Computed values

Mg$_3$S$_2$Se (Cm, monoclinic); r2SCAN; formation enthalpy: -1.59 eV per atom
Pb$_3$Sn$_2$STe$_4$ (R3m, rhombohedral), (11-20) surface, film thickness 6.7 Å; PET-OMat-S (machine-learned potential); E$_{surf}$: 0.34 J m⁻²
ordered Hf$_{0.2}$Zr$_{0.8}$N (I4/mmm, tetragonal); PET-OMat-S (machine-learned potential); elastic modulus C$_{44}$: 100.7 GPa; Poisson's ratio ν$_H$ in the Hill approximation: 0.272
Ca$_4$Sn$_2$N (I4$_1$/amd, tetragonal); r2SCAN; volume per atom: 24.6 Å³/atom